Simulation summary

Se vacancy near the h-BN/monolayer WSe2 interface, interface 1, 1.6 Å deep in the monolayer WSe2 by HISS (remark: one site in one model; shallow levels aren't counted; includes a wider rearrangement of the stack) -> thermodynamically stable charge state for a Fermi energy at the VBM of single-layer WSe2 0.00 e, most stable charge state for E_F at the CBM of single-layer WSe2 -1 e